Simulation summary

1. amorphous SiO2 with 4.1 OH per nm², reaction O-H* + TaCl5 → O-TaCl4* + HCl at a full inhibitor layer of (dimethylamino)trimethylsilane (bound by SiMe3(NMe2) + H* → SiC3H9* + C2H7N; 2.8 per nm²), 1.45 nm² cell: rev-vdW-DF2//r2SCAN+rVV10 (remark: not checked against measurements; one patch of a glass that a learned potential made; the slab has a lower form) ΔE‡ relative to the separated reactants 1.81 eV, activation energy Ea referenced to the adsorbed state 2.29 eV, increase in TS energy caused by the inhibitor, relative to the uninhibited surface, each at its best site 2.09 eV, reaction energy to the adsorbed products, relative to the separated reactants 0.56 eV, energy of the separated products relative to the separated reactants 0.77 eV
2. amorphous Al2O3 with 7.2 OH per nm², reaction [C6H4N3]* + Mo(CO)6 → [C6H4N3]Mo(CO)5* + CO at a full inhibitor layer of benzotriazole (bound by benzotriazole + OH* → C6H4N3* + H2O; 3.6 per nm²), less one molecule per cell,, 1.11 nm² cell: rev-vdW-DF2//r2SCAN+rVV10 (remark: not checked against measurements; an unconfirmed saddle; one patch of a glass that a learned potential made; the slab has a lower form) ΔE‡ relative to the separated reactants 0.88 eV, activation energy Ea referenced to the adsorbed state 1.52 eV
3. bare Co(0001), reaction Ru(EtCp)2 → Ru(EtCp)* + EtCp* (Ru(EtCp)2 = bis(ethylcyclopentadienyl)ruthenium), 0.84 nm² cell: optB88-vdW//r2SCAN+rVV10 (remark: r2SCAN+rVV10 missed its lab check on barriers; a higher saddle may lie on the way; crowded by its periodic images) ΔE‡ relative to the separated reactants -0.45 eV
4. pristine TiN(100), reaction Mo(PhEt)2 → C16H19Mo* + H* (by C-H scission, on the surface's metal atoms; Mo(PhEt)2 = bis(ethylbenzene)molybdenum) at a full inhibitor layer of trimethoxy(propyl)silane (bound by Si(nPr)(OMe)3 → SiC5H13O2* + CH3O*; 1.7 per nm²), less one molecule per cell,, lateral cell area: 1.78 nm²: r2SCAN+rVV10 (remark: not checked against measurements; an unconfirmed saddle; its electronic state is in doubt) ΔE‡ relative to the separated reactants 0.25 eV, activation energy Ea referenced to the adsorbed state 1.23 eV, increase in TS energy caused by the inhibitor, relative to the uninhibited surface, each at its best site 0.31 eV
5. OH- and NH-terminated β-Si3N4(0001) (6.0 OH/nm², 6.0 NH/nm²), reaction O-H* + HfI4 → O-HfI3* + HI, lateral cell area: 1.50 nm²: r2SCAN+rVV10 (remark: this method missed its lab check on barriers; a lower path may exist; the slab has a lower form) ΔE‡ relative to the separated reactants 0.11 eV
6. amorphous SiOCN network in which 11% of the atoms are hydrogen (simulation cell Si40O40N18C10H14), reaction Si-O + HF → Si-F + H-O of one molecule with one Si-O bond, averaged over 3 representative bonds: r2SCAN+rVV10 (remark: barely checked against measurements; the glass is a bond-switching model; probably about 0.2 eV too low, to judge by coupled cluster on molecules; at some sites the attacked bond doesn't fully break; at some sites a higher saddle may lie on the way) transition-state energy relative to the gas-phase molecule and pristine glass 1.13 eV, activation energy relative to the molecule's lowest-energy state next to the bond 1.73 eV
7. non-crystalline TiO2 with 4.1 surface OH groups per square nanometer, reaction [C2H3O2]* + MoO2Cl2 → Cl* + [C2H3O2]MoO2Cl* at a full inhibitor layer of acetic acid (bound by AcOH + OH* → C2H3O2* + H2O; 4.1 per nm²), less one molecule per cell,, lateral cell area: 1.46 nm²: optB88-vdW//r2SCAN+rVV10 (remark: not checked against measurements; from a constrained structure, not a true saddle; one patch of a glass that a learned potential made) ΔE‡ relative to the separated reactants -0.39 eV, activation energy Ea referenced to the adsorbed state 0.59 eV
8. Ru (0001), bare, reaction Ru(PhEt)(Et-chd) → Ru(PhEt)* + Et-chd* (Ru(PhEt)(Et-chd) = (1-ethyl-1,4-cyclohexadiene)(ethylbenzene)ruthenium) at a full inhibitor layer of butanal (bound by butanal → C4H7O* + ½ H2; 3.8 per nm²), less one molecule per cell,, lateral cell area: 1.57 nm²: r2SCAN+rVV10 (remark: not checked against measurements; from a constrained structure, not a true saddle; the inhibitors move aside, over an unknown barrier) ΔE‡ relative to the separated reactants 0.96 eV, activation energy Ea referenced to the adsorbed state 1.93 eV, increase in TS energy caused by the inhibitor, relative to the uninhibited surface, each at its best site 3.07 eV